compound; symmetry; system; functional; e²qQ/h for ¹¹B [MHz]; spin density integrated over the atom's Voronoi cell [electrons]
h-BN; P63/mmc, #194; boron–boron complex (B(N)–B(N)), at the measured lattice, charge +1, spin 1/2, about Cs symmetry, nucleus: B with 3 N at 1.40 to 1.43 Å, 3.83 Å from the atom with the most spin; r2SCAN on HSE06 geometries; 3.96; -0.001